Simulation summary

monoclinic ZrO2, pair made of a hydrogen interstitial defect and chlorine substituting for oxygen, charge +1, spin 1/2, on the O site with 3 Zr at a mean 2.09 Å, about C1 symmetry, nucleus: Cl with 3 Zr at 2.44 to 2.64 Å and 4 O at 2.65 to 2.81 Å, part of the defect, 2.44 Å from the atom with the most spin
functional: r2SCAN on HSE06 geometries
remark: this charge is never the stable one
quadrupole coupling eQVzz/h of ³⁵Cl: 10.3 MHz
net spin on the atom (in its Voronoi cell): 0.019 electrons

an O vacancy in amorphous SnO2, Fermi level at the conduction band minimum, against ½O2
functional: HSE06 hybrid DFT
remark: a learned potential made the glass; not checked against measurements
standard deviation over sites of the formation energy (charge +2): 0.57 eV